{"formula": "amorphous SiO2 surface with an OH density of 4.1 nm⁻²", "case": "reaction Co(CO)3(NO) → Co(CO)2(NO)* + CO at a full inhibitor layer of (dimethylamino)trimethylsilane (bound by SiMe3(NMe2) + H* → SiC3H9* + C2H7N; 2.8 per nm²), lateral cell area: 1.45 nm²", "xc": "ωB97M-V//r2SCAN+rVV10", "remark": "not checked against measurements; its electronic state is in doubt; one patch of a glass that a learned potential made; the slab has a lower form", "ETS relative to the separated reactants [eV]": 0.64, "reaction barrier from the adsorbed state [eV]": 1.17, "transition-state energy difference between the inhibited and uninhibited surfaces (inhibited − uninhibited, each at its best site) [eV]": 0.24, "ΔE_rxn (separated reactants → adsorbed products) [eV]": 0.60, "overall reaction energy, separated reactants to separated products [eV]": 0.74}
{"formula": "bare TiN(100) slab", "case": "reaction NiCp2 → Ni(C5H5)* + C5H5* (NiCp2 = bis(cyclopentadienyl)nickel) at a full inhibitor layer of aniline (bound by aniline → C6H6N* + ½ H2; 4.5 per nm²), less one molecule per cell,, lateral cell area: 1.78 nm²", "xc": "optB88-vdW//r2SCAN+rVV10", "remark": "not checked against measurements; from a constrained structure, not a true saddle", "ETS relative to the separated reactants [eV]": 2.61, "reaction barrier from the adsorbed state [eV]": 3.46, "transition-state energy difference between the inhibited and uninhibited surfaces (inhibited − uninhibited, each at its best site) [eV]": 4.33}
{"formula": "clean (110) surface of tungsten", "case": "reaction [C6H6N]* + Si(OH)(OtBu)3 → OH* + [C6H6N]Si(OtBu)3* (Si(OH)(OtBu)3 = tris(tert-butoxy)(hydroxy)silane) at a full inhibitor layer of aniline (bound by aniline → C6H6N* + ½ H2; 2.7 per nm²), lateral cell area: 1.48 nm²", "xc": "rev-vdW-DF2//r2SCAN+rVV10", "remark": "not checked against measurements; an unconfirmed saddle", "ETS relative to the separated reactants [eV]": 0.70, "reaction barrier from the adsorbed state [eV]": 1.65}
{"formula": "native oxide of Co metal (wurtzite CoO(0001) model, 5.7 bridging OH groups per nm²)", "case": "reaction O-H* + Ru(tmm)(CO)3 → O-Ru(CO)3(tmm·H)* (Ru(tmm)(CO)3 = tricarbonyl(trimethylenemethane)ruthenium) at a full inhibitor layer of 3-hexyne (bound by hexyne + H* → C6H11*; 2.8 per nm²), less one molecule per cell,, lateral cell area: 1.40 nm²", "xc": "rev-vdW-DF2//r2SCAN+rVV10", "remark": "not checked against measurements; this method nearly closes the oxide's gap", "ETS relative to the separated reactants [eV]": 0.80, "reaction barrier from the adsorbed state [eV]": 1.27, "transition-state energy difference between the inhibited and uninhibited surfaces (inhibited − uninhibited, each at its best site) [eV]": 0.35, "ΔE_rxn (separated reactants → adsorbed products) [eV]": 0.35}
{"formula": "clean (0001) surface of ruthenium", "case": "reaction [C8H18O3P]H* + Hf(NMe2)4 → [C8H18O3P]Hf(NMe2)3* + HNMe2 (Hf(NMe2)4 = tetrakis(dimethylamido)hafnium) at a full inhibitor layer of octylphosphonic acid (bound by OctPO3H2 → PC8H18O3* + ½ H2; 5.7 per nm²), lateral cell area: 1.57 nm²", "xc": "rev-vdW-DF2//r2SCAN+rVV10", "remark": "not checked against measurements; a lower path may exist; an inhibitor lifts off the surface, over an unknown barrier; from a constrained structure, not a true saddle", "ETS relative to the separated reactants [eV]": 9.78, "reaction barrier from the adsorbed state [eV]": 10.30}
{"formula": "amorphous Al2O3 surface with an OH density of 7.2 nm⁻²", "case": "reaction O-[C4H11Si]* + MoO2Cl2 → O-MoOCl2(O[C4H11Si])* at a full inhibitor layer of butylsilane (bound by SiH3(nBu) + H* → SiC4H11* + H2; 2.7 per nm²), less one molecule per cell,, lateral cell area: 1.11 nm²", "xc": "HSE06-D3(BJ)//r2SCAN+rVV10", "remark": "not checked against measurements; an unconfirmed saddle; one patch of a glass that a learned potential made; the slab has a lower form; the top may be a constrained point on the way into the layer", "ETS relative to the separated reactants [eV]": -0.33, "reaction barrier from the adsorbed state [eV]": 0.58}
{"formula": "amorphous HfO2 surface with an OH density of 6.7 nm⁻²", "case": "reaction [C8H17S]* + Hf(NMe2)4 → NMe2* + [C8H17S]Hf(NMe2)3 (Hf(NMe2)4 = tetrakis(dimethylamido)hafnium) at a full inhibitor layer of 1-octanethiol (bound by OctSH + OH* → C8H17S* + H2O; 4.2 per nm²), lateral cell area: 1.19 nm²", "xc": "HSE06-D3(BJ)//r2SCAN+rVV10", "remark": "not checked against measurements; a higher saddle may lie on the way; from a constrained structure, not a true saddle; one patch of a glass that a learned potential made", "ETS relative to the separated reactants [eV]": 2.04, "reaction barrier from the adsorbed state [eV]": 2.68}
{"formula": "clean (111) surface of copper", "case": "reaction [C6H6N]* + AlEt3 → Et* + [C6H6N]AlEt2 (AlEt3 = triethylaluminium) at a full inhibitor layer of aniline (bound by aniline → C6H6N* + ½ H2; 5.4 per nm²), less one molecule per cell,, lateral cell area: 1.48 nm²", "xc": "rev-vdW-DF2//r2SCAN+rVV10", "remark": "not checked against measurements; a lower path may exist; from a constrained structure, not a true saddle", "ETS relative to the separated reactants [eV]": 2.05, "reaction barrier from the adsorbed state [eV]": 2.68}